HfAuAl in P-6m2, (11-20) surface, 6.6 Å film
functional: DFT (r2SCAN)
work function φ: 4.54 eV

CuFe₂S₃ (copper iron sulfide) in Pnma, #62, (0 1 0) surface plane, thickness t = 4.8 Å
functional: hybrid DFT (HSE06)
remark: doubtful
calculated minimum direct band gap: 0.521 eV

MoO₃-II in P2₁/m, #11, Au_Mo center, sublattice concentration 1/8
functional: MN15-L
total spin magnetic moment of the cell: 1 μB
max. atomic spin moment m_s: 0.839 μB

YPt2Pd3 in R-3m
functional: DFT (r2SCAN)
average DOS within approximately ±0.4 eV of the Fermi level: 0.710 states/eV per atom

SrPtAgGa2 in P4/nmm, (100) surface, 8.8 Å film
functional: DFT (r2SCAN)
mean NN distance: 2.670 Å
z_max − z_min of the slab's atomic positions: 7.087 Å
shortest interatomic distance: 2.451 Å

Tl₂Cr₂PbO₈ (thallium chromium lead oxide) in R3̄m, #166, Co_Cr center, sublattice concentration 1/4
functional: r2SCAN+rVV10
total spin magnetic moment of the cell: 1 μB
max. atomic spin moment m_s: 0.422 μB

Au₃ZnSn₃ intermetallic in R3̄, #148
functional: PET-OMAD-S (machine-learned potential)
B_0: 56 GPa

Hf₄CuGa intermetallic in P4/mcc, #124, (1 0 1) surface plane, thickness t = 8.1 Å
functional: BEEF-vdW
remark: doubtful: it includes the strain energy of another functional's geometry
surface energy: 1.84 J/m^2